Crystal & System & Functional & Remark & Hafnium 4f7/2 ionisation energy referred to the adsorbate-free surface's vacuum level after calibration against a single measured line [eV] \\
\hline
hydroxylated monoclinic HfO2(-111), with 2.3 terminal OH and 2.3 bridging OH per nm² & surface Hf atom (bonded to 6 O, and to P of the adsorbate; 1.8 Å below the adsorbate-free surface's top heavy atom) beside intact adsorbed PH3, coverage 0.76 per nm² & r²SCAN ΔSCF on r²SCAN+rVV10 geometries & its lab check passed, but had no case like this; its calibration, in a metal, may not carry over; less sure for a transition metal in a compound & 21.41 \\